Simulation summary

tetragonal Fe$_{2}$RhPd (P4/mmm, No. 123); r2SCAN meta-GGA; reflectance (450 nm): 60 %; reflectance (550 nm): 60 %; reflectance (633 nm): 57 %; reflectance (650 nm): 57 %